First-principles data

| Formula | Symmetry | Case | Method | Remark | Result | observed |
|---|---|---|---|---|---|---|
| InGaAsSb | No. 156 | substitutional Se impurity at the Sb site (Se_Sb), on 1 of 9 sublattice sites | PET-OMat-S (machine-learned potential) | - | energy of substitution -0.49 eV | - |
| AlBN2 | - | substitutional O impurity at the N site (O_N) (next to 2 B) in a sheet, on 1 of 16 sublattice sites | PBE | doubtful | total spin moment ms of the cell 0.500 μB; maximum site-projected spin moment 0.014 μB | - |
| ordered TaSi0.5Ge0.5 | No. 44 | - | PBE | - | lattice constant a 3.237 Å; lattice parameter b 8.052 Å; lattice parameter c 5.092 Å | - |
| Li3NbTeS3 | No. 160 | - | PBE | - | electron effective mass 1.72 m0 | - |
| C49 HfSi2 | Cmcm | (001) surface, 3.6 Å film | PBEsol | - | surface energy 1.84 J/m2 | - |
| LiBeIrCu | F-43m | - | PBE | - | DOS near EF (about ±0.4 eV) 0.265 states/eV per atom | - |
| ordered GaSe0.75S0.25 | No. 156 | substitutional Si impurity at the Ga site (Si_Ga) (site 1 of 4), on 1 of 16 sublattice sites | PBE+D3(BJ) | - | lattice constant a 3.741 Å; lattice parameter c 15.77 Å; average distance from the dopant site to its 4 nearest neighbors 2.392 Å; change in average atomic volume -0.781 % | - |
| CsI | - | (001) film, about 8 Å thick | PBEsol | - | lattice constant a 5.405 Å; mean nearest-neighbour distance 3.750 Å; z_max − z_min of the atomic positions 3.790 Å | - |
| InAs | - | - | HSEsol | - | theoretical VBM–CBM gap 0.36 eV | band gap = 0.36 eV (zinc blende) |
| LaMnSi2 | Cmcm | (001) surface, 6.0 Å film | PBE | - | electron work function 3.52 eV | - |
| WAlN2(11-20) | No. 156 | 5.9-Å-thick slab | PBE | doubtful: it includes the strain energy of another functional's geometry | surface energy 1.42 J/m2 | - |
| ordered Sc0.5In0.5N | No. 123 | neutral O interstitial defect (O_i), 32-atom simulation cell | LDA | - | theoretical largest gap near EF 0.535 eV; theoretical E_gap (HOMO-LUMO) 0.535 eV | - |